Calculated properties

| compound | symmetry | case | theory | remark | result |
|---|---|---|---|---|---|
| cubic Sc₂O₃ | Ia3̄, cubic | zirconium-for-scandium substitution (ZrSc), Sc site, CN = 6 (O), d_avg = 2.12 Å, M = 1 μB (q = 0), 0 μB (q = -1) | r2SCAN + one-dimensional multiphonon theory with HSE06 coupling | one charge is never the lowest (negative U); such values missed their lab check badly, and real capture can be far faster | direct multiphonon electron capture cross-section at 300 K, charge state 0 2.4e-18 cm² |
| rearranged form of fluorinated α-Al2O3(1-102), with terminal F and bridging F, after adsorbing 1.6 HF per nm² | - | simulation cell with a 1.22 nm² cross-section parallel to the surface | r2SCAN+rVV10 | a rebuilt layer, which a real surface needn't reach; from a provisional projection | ⟨ICOHP⟩ of intact O–Al back bonds, before modification, surface O sites taking up 1 added H -6.64 eV; final-state average ICOHP of the unbroken back bonds to Al of surface O atoms having 1 added H neighbours -5.95 eV |